Simulation summary

InAl3As3P in P3m1 was studied in hybrid DFT (HSE06), where its calculated electronic band gap equals 1.8 eV.

Within HSE12s, Ga5N2As2Sb in R3m is found to have a calculated electronic band gap of 0.0 eV.